First-principles data

1. (100) tetragonal LaCuSb<sub>2</sub> surface (space group No. 129), 6.6 Å thick: PBE+D3 work function φ 4.02 eV
2. (001) tetragonal TiNbN<sub>2</sub> surface (space group No. 141), 8.7 Å thick: LDA work function φ 3.24 eV
3. (0001) trigonal MnCo<sub>2</sub> surface (space group No. 164), 11.9 Å thick: LDA (remark: doubtful) work function φ 5.25 eV
4. (100) orthorhombic IrSbS surface (space group No. 31), 9.6 Å thick: PW91 work function φ 5.00 eV
5. ZrTiSi4 (space group Pmmn), (010) surface, 3.6 Å film: r2SCAN work function φ 4.18 eV
6. NbMoS4 (space group Cm), sheet, 2 layers: r2SCAN work function φ 6.21 eV
7. (11-20) rhombohedral Si<sub>2</sub>CGe surface (space group No. 160), 5.2 Å thick: LDA work function φ 4.94 eV
8. (110) B2 MgSc surface, 12.6 Å thick: r²SCAN+rVV10 work function φ 3.94 eV
9. C, N substituting for C in a sheet, under +1.5% of biaxial strain in its plane, 12.5% N: HSE06 (remark: doubtful: the k-mesh, or the interpolation on it, may be too coarse) work function φ 3.17 eV
10. (100) tetragonal PbRuO<sub>4</sub> surface (space group No. 113), 7.1 Å thick: LDA work function φ 5.61 eV
11. (11-20) hexagonal close-packed zirconium surface, 8.0 Å thick: r²SCAN+rVV10 work function φ 3.15 eV; vs measured: Zr (hcp, P63/mmc): work function = 4.1 eV (298.15 K)
12. Fe3CoB2 (space group Fmm2), (110) surface, 3.6 Å film: PBE work function φ 4.24 eV